{"formula": "polar orthorhombic (Pca21) ZrO2 with Er on 18.8% of the cation sites and compensating vacancies on 4.69% of the O sites", "case": "stress-free, one quasi-random Zr26Er6O61 cell", "xc": "HSE06 hybrid DFT", "remark": "not checked against measurements; the polar phase is strongly distorted; a more distorted form of the stress-free polar phase is lower", "unit-cell edge length a [angstrom]": 5.243, "b lattice parameter [angstrom]": 5.121, "c-axis length [angstrom]": 5.158}
{"formula": "adsorbed C2H2 on bare Cu(111)", "case": "coverage 1.14 per nm², intact", "xc": "r2SCAN+rVV10", "remark": "some Bader basins are ill defined", "net Bader charge of the adsorbate [e]": -0.71}
{"formula": "gas-phase silylation Co(tmeda)Cl2 + SiH4 → Co(tmeda)(SiH3)Cl + HCl", "case": "tmeda: tetramethylethylenediamine", "xc": "ωB97X-D3(BJ)", "reacting Co-Cl bond length in reactant 1 [angstrom]": 2.21, "MBO of the reacting Co–Cl bond in reactant 1": 0.85, "Co Hirshfeld charge (first reactant) [e]": 0.26, "r(H-Si) for the reacting bond of reactant 2 [angstrom]": 1.48, "H-Si Mayer BO (reacting bond, reactant 2)": 0.96}
{"formula": "hydroxylated α-cristobalite SiO2(101) (single silanols, 4.9 OH/nm²)", "case": "surface O atom (bonded to Si, and to Hf of the adsorbate; 0.3 Å below the adsorbate-free surface's top heavy atom) beside the adsorbed product of the step O-HfCl3* + H2S → O-HfCl2(SH)* + HCl (earlier: HfCl4 binds at O-H and loses Cl as HCl), coverage 0.61 per nm²", "xc": "PBEsol ΔSCF on r2SCAN+rVV10 geometries", "remark": "its lab check passed, but had no case like this; the product may have lower forms", "O 1s BE (vs. E_vac of the adsorbate-free surface, one-point calibration to experiment) [eV]": 537.19, "EB(O 1s) − EB(substrate O 1s) [eV]": -0.75}
{"formula": "2×2 Ga adatom structure of clean GaN(0001)", "case": "neutral Ge atom on Ga's site, 1.05 nm² cell", "xc": "r2SCAN+rVV10", "remark": "this method missed its lab check; the polar slab has an unscreened field", "segregation energy from the fifth atomic layer to an adatom's place (negative if favourable) [eV]": -1.92, "segregation energy from the fifth atomic layer to the top atomic layer (a site that bears an adatom) (negative if favourable) [eV]": -1.23, "segregation energy from the fifth atomic layer to the top atomic layer (a threefold site) (negative if favourable) [eV]": -0.83, "fifth-to-third atomic layer segregation energy ΔE_seg (negative when energetically favored) [eV]": -0.45}
{"formula": "ligand exchange between Co(CH2CHCH2)(CO)3 and SiH3N(CH3)2 to give Co(N(CH3)2)(CO)3 and SiH3CH2CHCH2 in the gas phase", "xc": "ωB97M-V//ωB97X-D3(BJ)", "remark": "not checked against measurements; a ground state's spin is unsure", "ΔHr(T = 298 K) [kJ mol⁻¹]": 102.8, "Gibbs free energy of reaction at 100 °C and 1 bar [kJ mol⁻¹]": 83.5, "Gibbs free energy of reaction at 200 °C and 1 bar [kJ mol⁻¹]": 79.0, "Gibbs free energy of reaction at 300 °C and 1 bar [kJ mol⁻¹]": 74.4, "Gibbs free energy of reaction at 400 °C and 1 bar [kJ mol⁻¹]": 70.0}
{"formula": "Ag adatom on Ag(111), 1.5% biaxial compression", "xc": "DFT (PBEsol)", "remark": "not checked against measurements", "activation energy for adatom hopping along the easiest direction [eV]": 0.060}
{"formula": "In-Ga-Zn oxide (amorphous, 3:1:2 metal atomic ratio)", "case": "O atom (bonded to 2 In and 1 Zn; 2.80 Å from the defect) at an O vacancy holding two H (charge +2; as one H on metal and a hydroxyl; the missing O was bonded to 2 In and 1 Ga; nearest metals Ga at 1.8 Å, In at 2.2 Å, In at 2.4 Å, Ga at 3.4 Å and Zn at 3.5 Å)", "xc": "LAK on r2SCAN geometries", "remark": "such values missed their lab check; a learned potential made the glass", "electric quadrupole coupling constant C_Q of the O-17 nucleus [MHz]": 4.71}
{"formula": "zinc-blende GaAs", "sg": "F-43m", "case": "interstitial As, charge +1, atom: Ga with 4 As at 2.45 to 2.51 Å, 4.2 Å from the defect", "xc": "PBEsol ΔSCF on r2SCAN geometries", "remark": "such values missed their lab check, which had only other elements; one k-point can split like atoms by about 0.3 eV", "EB(Ga 2p) − EB(Ga 2p, perfect crystal) [eV]": 0.27}
{"formula": "wurtzite AlN with Sc on 25% of the cation sites", "case": "(0001) film at -1% biaxial strain, one quasi-random Al36Sc12N48 cell, lowest unconstrained path found for polarization reversal in 48 formula units", "xc": "HSE06 on r2SCAN+rVV10 geometries", "computed band-gap energy (at the transition state) [eV]": 4.7}
{"formula": "amorphous Al2O3 with 7.2 OH/nm²", "case": "reaction O-[C4H12NSi]* + WF6 → O-WF5* + [C4H12NSi]F at a full inhibitor layer of bis(dimethylamino)dimethylsilane (bound by SiMe2(NMe2)2 + H* → SiC4H12N* + C2H7N; 1.8 per nm²), 1.11 nm² cell, gas at 10 Pa", "xc": "transition-state theory on optB88-vdW//r2SCAN+rVV10", "remark": "not checked against measurements; an unconfirmed saddle; one patch of a glass that a learned potential made; the slab has a lower form; with estimated vibrations", "lg(k/s⁻¹) for the reaction starting from the adsorbed state, 400 °C": 1.5}
{"formula": "MgAg2Cd", "sg": "Fm-3m", "xc": "r2SCAN meta-GGA", "remark": "not checked against measurements", "λep": 0.287, "transport lambda from the Eliashberg transport spectral function, 2∫α²_trF(ω)/ω dω": 0.293, "logarithmically averaged phonon energy ħω_log [meV]": 9.47}